formula; symmetry; system; method; remark; result
Cd3Te2S; P3m1; -; r2SCAN+SOC; The undoped crystal's own electrons and holes change the coefficient by 10 μV/K or more up to 10¹⁸ per cm³ at 600 K and up to 10¹⁹ at 900 K, and the second set's often at heavier doping and lower temperature too. Those values, of which some even have their sign reversed, hang on the gap, and on giving electrons and holes the same relaxation time. r2SCAN usually makes a gap too narrow. HSE06 gives these bands a gap of 0.70 eV; "undoped electrical conductivity over relaxation time along the a axis at 300 K 0.0015 ×10¹⁸ per Ω m s; undoped electrical conductivity over relaxation time along the a axis at 600 K 0.10 ×10¹⁸ per Ω m s; undoped electrical conductivity over relaxation time along the a axis at 900 K 0.50 ×10¹⁸ per Ω m s; intrinsic c-axis conductivity per unit relaxation time (σ_c/τ) at T = 300 K 0.00094 ×10¹⁸ per Ω m s; intrinsic c-axis conductivity per unit relaxation time (σ_c/τ) at T = 600 K 0.070 ×10¹⁸ per Ω m s; intrinsic c-axis conductivity per unit relaxation time (σ_c/τ) at T = 900 K 0.36 ×10¹⁸ per Ω m s"
BeZnSi2P4; No. 82; -; HSE06+SOC; -; n_i at 900 K 6e+14 cm⁻³
LiAlB14; No. 74; -; r2SCAN+SOC; -; undoped electrical conductivity over relaxation time at 900 K 0.0011 ×10¹⁸ per Ω m s
Pt5InP; No. 123; -; HSE06+SOC; -; "intrinsic Seebeck coefficient at 300 K with DOS scattering 4 μV K⁻¹; intrinsic Seebeck coefficient at 600 K with DOS scattering 4 μV K⁻¹; intrinsic Seebeck coefficient at 900 K with DOS scattering 5 μV K⁻¹"
ZnCo2Se4; Fd-3m; -; HSE06+SOC; -; "intrinsic S at 600 K -103 μV K⁻¹; intrinsic S at 900 K -73 μV K⁻¹"
SnB4S7; No. 31; at 600 K; r2SCAN; -; "cubic anharmonicity of the forces at classical thermal amplitudes as a percentage of the harmonic term 18; percentage share of four-phonon interactions in the scattering of heat-conducting phonons 14; Wigner coherence term as a percentage of total κ_L 19"
ZnS; No. 156; -; r2SCAN; -; "sum of the 0 K compliance matrix elements S11 and S12 6.28 1/TPa; s13(0 K) -1.88 1/TPa; s33(0 K) 7.95 1/TPa"
Sr2Pt3O8; No. 166; -; r2SCAN; without LO-TO splitting; top zone-centre optical mode 620 cm⁻¹